Computed values

The reaction SiHCl3(g) → SiHCl2* + Cl* (dissociative adsorption; the two halves go to the two atoms of one dimer) at whichever two nearby dimer atoms give the lowest path (bare Si and bare Si) on biaxially strained (−3.0%) clean Si(001)-(2×1) (2.22 nm² cell) was studied in transition-state theory on HSE06-D3(BJ)//r2SCAN+rVV10 (remark: r2SCAN+rVV10 missed its lab check on barriers), where its log10 of the number of barrier crossings per second per free site from the gas at 1 Torr, 400 °C equals 3.7, its log10 of the number of barrier crossings per second per free site from the gas at 1 Torr, 600 °C equals 3.1, its log10 of the number of barrier crossings per second per free site from the gas at 1 Torr, 800 °C equals 2.8, its log10 of the number of barrier crossings per second per free site from the gas at 1 Torr, 1000 °C equals 2.7, its log10 k (s⁻¹) for barrier crossing from the adsorbed state, 400 °C equals 10.7 and its log10 k (s⁻¹) for barrier crossing from the adsorbed state, 600 °C equals 10.9.

The reaction Ge2H6(g) → Ge2H5* + H* (dissociative adsorption; Ge2H5 goes to the Ge atom and H to the Si atom) at the two atoms of one dimer (bare Si and bare Ge) on otherwise H-terminated Si(001)-(2×1) (2.36 nm² cell) was studied in transition-state theory on RPBE//r2SCAN+rVV10 (remark: r2SCAN+rVV10 missed its lab check on barriers), where its log10 of the number of barrier crossings per second per free site from the gas at 1 Torr, 400 °C equals -1.8, its log10 of the number of barrier crossings per second per free site from the gas at 1 Torr, 600 °C equals -1.0, its log10 of the number of barrier crossings per second per free site from the gas at 1 Torr, 800 °C equals -0.5 and its log10 of the number of barrier crossings per second per free site from the gas at 1 Torr, 1000 °C equals -0.1.

The etch step (*O)2SiF2 + COF2(g) → (*O)SiF3 + *OCOF (COF2 breaking the Si-O back bond) on (0001)-oriented α-quartz (SiO2) with surface fluorine at an areal density of 9.7 atoms/nm² (1.44 nm² cell) was studied in transition-state theory on HSE06-D3(BJ)//r2SCAN+rVV10 with a ωB97M-V cluster correction (remark: r2SCAN+rVV10 missed its lab check on barriers), where its decadic logarithm of the barrier-crossing frequency per vacant site in s⁻¹ from the gas at 1 Torr and 25 °C equals -36.9, its decadic logarithm of the barrier-crossing frequency per vacant site in s⁻¹ from the gas at 1 Torr and 250 °C equals -21.0, its decadic logarithm of the barrier-crossing frequency per vacant site in s⁻¹ from the gas at 1 Torr and 600 °C equals -12.3, its log₁₀ of the surface reaction rate constant k (s⁻¹) from the adsorbed state at 25 °C equals -29.3 and its log₁₀ of the surface reaction rate constant k (s⁻¹) from the adsorbed state at 250 °C equals -12.2.